Calculated properties

Within r2SCAN, carbon diffusion along the Σ5 (210)[001] symmetric tilt grain boundary in fcc copper (remark: this method missed its lab check) is found to have a segregation energy from the energetically most favorable site in bulk copper (negative if exothermic) of -0.82 eV.